DFT results

r2SCAN predicts that SnRuCoMg [F-43m] has an optical reflectivity R at 450 nm of 41 %, an optical reflectivity R at 550 nm of 56 %, an optical reflectivity R at 633 nm of 56 % and an optical reflectivity R at 650 nm of 56 %. r2SCAN predicts that MnAgSeF2 [P4/mmm] has an elastic constant C11 of 219 GPa, an elastic constant C12 of 70.0 GPa, an elastic constant C13 of 31.4 GPa, an elastic constant C33 of 69.4 GPa, an elastic constant C44 of 19.3 GPa and an elastic constant C66 of 33.7 GPa. r2SCAN+rVV10 predicts that GaScBa2Se5 [Cmc21] has an average QTAIM atomic volume of Ba of 26.5 Å3, an average QTAIM atomic volume of Sc of 11.1 Å3, an average QTAIM atomic volume of Ga of 14.6 Å3 and an average QTAIM atomic volume of Se of 34.5 Å3. r2SCAN gives SnGa2Sc5 [I4/mcm] an intraband plasma frequency of 1.76 eV, an RMS Fermi velocity of 2.04 ×10⁵ m/s, a ρλ of 35.3 ×10⁻¹⁶ Ω m², an ω_p,min of 1.75 eV, a maximum plasma frequency of 1.76 eV and a ρλ along the most favorable axis of 35.2 ×10⁻¹⁶ Ω m². r2SCAN predicts that Zn4Ni2Y [P42/mnm] has an imaginary part of the interband dielectric function at 0.5 eV of 74, an imaginary part of the interband dielectric function at 0.75 eV of 52, an imaginary part of the interband dielectric function at 1 eV of 41, an imaginary part of the interband dielectric function at 1.25 eV of 27, an imaginary part of the interband dielectric function at 1.5 eV of 24 and an imaginary part of the interband dielectric function at 2 eV of 18. r2SCAN gives NpPdAgO6 [C2/c] a magnetic moment per atom of 0.21 μ_B/atom. r2SCAN predicts that Ru4Tm3Ge13 [Pm-3n] (remark: 4f levels left out) has a theoretical VBM–CBM gap of 0.00 eV. r2SCAN+U+rVV10 gives CdI2-type TiCl2 a formation energy of -1.88 eV/atom. When it is measured, the formation enthalpy is -513.8 kJ/mol (298 K). r2SCAN predicts that Sn3TiCa4Si4O20 [P-1] has a Si–O nearest-neighbor distance of 1.63 Å, a Ti–O nearest-neighbor distance of 1.86 Å, a Sn–O nearest-neighbor distance of 1.95 Å and a Ca–O nearest-neighbor distance of 2.22 Å. r2SCAN+rVV10 predicts that SnY3Se2 [Immm] has an imaginary part of the interband dielectric function at 0.5 eV of 9.9, an imaginary part of the interband dielectric function at 0.75 eV of 7.1, an imaginary part of the interband dielectric function at 1 eV of 5.1, an imaginary part of the interband dielectric function at 1.25 eV of 5.1, an imaginary part of the interband dielectric function at 1.5 eV of 6.8 and an imaginary part of the interband dielectric function at 2 eV of 8.7. r2SCAN gives Al2Pt3Pd2 [C2/m] a formation energy of -0.69 eV/atom. r2SCAN gives PuAlPbO6 [P-31c] an energy above the convex hull of 130 meV/atom, an atomisation energy per atom of 5.27 eV/atom, a density of 7.51 g cm⁻³ and a formation energy with SOC of -2.338 eV/atom. HSE06 gives HgAgBr2Cl [P21/m] a theoretical smallest direct gap of 1.77 eV, a theoretical E_g (with SOC) of 1.76 eV and a theoretical smallest direct gap including spin–orbit coupling (SOC) of 1.76 eV. r2SCAN+rVV10 shifted to the HSE06 gap gives AlC4N2H4Br3 [C2/c] a RI (long-wavelength limit) of 1.82, an optical permittivity ε_opt of 3.32, a refractive index at 589 nm of 1.87, a birefringence Δn at long wavelengths of 0.064, a 589 nm birefringence of 0.071 and a ν_d of 20. r2SCAN predicts that SnNi9Cr2 [P4/mmm] has a CIE L* of 85, a CIELAB a* of -2, a b* (CIELAB color) of 5 and a C* (CIELAB color) of 5. r2SCAN gives Zn3Ce [Cmcm] an electron occupation of the 5d subshell per cerium atom of 3.1, an E_F-referenced center of mass of the occupied Ce 5d partial DOS of -1.99 eV, an electron occupation of the 4f subshell per cerium atom of 1.2, an E_F-referenced center of mass of the occupied Ce 4f partial DOS of -0.33 eV, an electron occupation of the 3d subshell per zinc atom of 9.9 and an E_F-referenced center of mass of the occupied Zn 3d partial DOS of -7.26 eV.